Calculated properties

According to r2SCAN+D3(BJ), a neutral S vacancy (site 2 of 5) in trigonal ordered Hf0.8Ti0.2S2 in P-3m1 (45-atom supercell, referenced to the pure elements) has a formation energy E_f of 1.85 eV.
At the r2SCAN meta-GGA level, trigonal PtNi2Cu3 in P3m1 (remark: doubtful) shows a C44 of 64.28 GPa, a VRH Poisson's ratio of 0.313, a polycrystalline longitudinal sound velocity of 5.047 km s⁻¹, an isotropic aggregate VS of 2.632 km s⁻¹ and a Debye temperature ΘD from the average sound velocity of 382.4 K.
At the DFT-LDA level, N-site C in rhombohedral CaHfN2 in R-3m (substituted fraction x = 1/14) shows a computed largest eigenvalue gap in the neighborhood of the Fermi level of 0.269 eV and a computed HOMO-LUMO energy gap ΔEHL of 0.000 eV.
According to r2SCAN+SOC, a rhombohedral AlB3As4(11-20) slab in R3m (thickness t = 7.0 Å) has an electron affinity of 4.52 eV.
At the r2SCAN meta-GGA level, a rhombohedral HfTa2MoC3(11-20) slab in R3m (thickness t = 7.8 Å) shows a workfunction of 3.86 eV.
According to DFT (PBEsol), RhCu5 in C2/m has a Debye temperature ΘD from the average sound velocity of 360.1 K.
According to HISS, the (11-20) surface of Hf3NbAl2C2 in P3m1 (4.8 Å film) has a workfunction of 3.70 eV.
At the HSE06 hybrid DFT level, orthorhombic RuFeSi in Cmcm (remark: doubtful) shows a ΔEf of -0.44 eV atom⁻¹.
According to HSE06 hybrid DFT, InNiO3 in R3c has a computed band gap Eg of 0.00 eV.
According to HISS, a rhombohedral scandium(III) sulfide(10-10) slab in R-3c (thickness t = 7.4 Å) has an IP of 7.37 eV.
At the HSE12s level, a neutral In-on-Ga antisite defect (site 1 of 4) in monoclinic InGa4AlSb6 in Pm (cell size N_atoms = 24) shows a computed largest eigenvalue gap in the neighborhood of the Fermi level of 0.775 eV and a computed HOMO-LUMO energy gap ΔEHL of 0.775 eV.
At the BEEF-vdW level, the (101) surface of Ir5InGa4 in P4/mmm (11.8 Å film) (remark: doubtful: it includes the strain energy of another functional's geometry) shows an E_surf of 1.96 J m⁻².